Calculated properties

Ag3Cu3P2S8 (space group P1) by HSE06 => ion-clamped dielectric constant 6.47, refr. index 2.54, Δn 0.065, optical reflectivity at photon energies below Eg 0.190, high-frequency polarizability α∞ 47.3 Å³ per formula unit